{"formula": "ZnCN₂", "sg": "I4̄2d, No. 122", "xc": "derived from HSE06, and from the study of self-trapping (r²SCAN, with the carrier's self-interaction removed), with any spin-orbit correction", "calculated band gap, with any spin-orbit shift, less the depth of the self-trapped hole's level [eV]": 3.70}